According to r²SCAN, the (010) surface of CsAlS2 (C2/c) has a surface energy γ of 0.11 J/m².

At the r²SCAN level, a (0 1 1)-oriented LiPtRhO4 surface (Imma, orthorhombic) (remark: may be polar) shows a surface energy γ of 1.57 J/m².

At the r²SCAN level, Ca4AgO5 (I4/m) (remark: the magnetic order is undecided) shows a magnetic moment per atom of 0.02 Bohr magnetons per atom.

According to r²SCAN, MgPtF6 (R-3, rhombohedral) has a bulk modulus K of 37 GPa.

At the the Bethe-Salpeter equation (on r²SCAN's bands, from G0W0's gap) level, thallium metaphosphate (TlPO3) (Pnma, orthorhombic) (gap: G0W0) shows a theoretical first bright exciton energy (based on the G0W0 gap) of 6.10 eV.

At the HSE level, LuScAl2O6 (P21/m, monoclinic) shows a theoretical band-gap energy of 6.77 eV.

At the r²SCAN+rVV10 level, CsRbMgGeTe4 (C2, monoclinic) shows a heat of formation of -0.85 eV per atom.

At the r²SCAN level, Ba4GaAl5WO16 (I-4m2, tetragonal) shows a magnetic moment per atom of 0.00 Bohr magnetons per atom.

At the r²SCAN level, Ag3Au2In (R32, rhombohedral) shows a magnetic moment per atom of 0.00 Bohr magnetons per atom.

According to r²SCAN, a (20-23)-oriented DyGaAl surface (P63/mmc, hexagonal) has a surface energy γ of 1.31 J/m².

At the r²SCAN level, MgVO3 (R3c, rhombohedral) shows a largest atomic magnetic moment of 0.77 μ_B, a magnetization of 0.24 T and an energy advantage of parallel spin alignment over the best alternative arrangement of 23.5 meV per magnetic atom.

According to r²SCAN, Mg3H4O (P3m1) has a shear elastic modulus of 20 GPa and a Young modulus of 49 GPa.

At the HSE level, Ra2HfTiO6 (Fm-3m) shows a theoretical minimum direct energy gap of 3.97 eV, a crystallographic density D_x of 9.21 g/cm³ and an energy above the lowest-energy combination of other phases of 20 meV per atom.

At the HSE level, KIrTe2 (R-3m, rhombohedral) shows a theoretical minimum direct energy gap of 1.73 eV and a theoretical E_g^SOC of 1.25 eV.

According to r²SCANh, CaTi2O5 (Pbam, orthorhombic) has a volume of 11.7 Å3/atom.

According to HSE, Ag2ZnPtO4 (P2/m, monoclinic) has a theoretical minimum direct energy gap of 2.23 eV, a theoretical E_g^SOC of 1.46 eV, a crystallographic density D_x of 8.62 g/cm³ and an energy above the lowest-energy combination of other phases of -31 meV per atom.